With r²SCAN on HSE06 geometries, we obtain for the $\mathrm{H_{i}}$-$\mathrm{Mg_{B}}$ associate in cubic BN (charge +1, spin 1/2, about Cs symmetry, nucleus: B with 4 N at 1.52 to 1.57 Å, 1.52 Å from the atom with the most spin, mean of 2 alike) (remark: probably depends on the cell's size) a nuclear quadrupole coupling constant of ¹¹B of -0.36 MHz and a Voronoi spin population of the atom of -0.002 electrons.